orthorhombic SiAs2, S_As, site 4h at 0.05 0.89 0.5 / r²SCAN+rVV10 with HSE06 band edges (remark: further charges may be stable) / transition level (+/-) above E_v: 1.36 eV / transition level (+/-) below E_c: 0.13 eV
Be2 N3 P1 (Cmc2_1), O_N, site 8b at 0.16 0.17 0.38 / r²SCAN with HSE06 band edges (remark: further charges may be stable) / transition level (+/-) above E_v: 4.93 eV / transition level (+/-) below E_c: 1.40 eV
Cu2BeSiSe4 (I-42m), Si on Be's site / r²SCAN with HSE06 band edges (remark: further charges may be stable) / acceptor level (0/-) above E_v: 1.47 eV / acceptor level (0/-) below E_c: 0.23 eV
Ca1 O4 Se1 (I4_1/a), Li_Ca / DD-RSH-CAM (remark: further charges may be stable) / transition level (+/-) above E_v: 2.41 eV / transition level (+/-) below E_c: 5.72 eV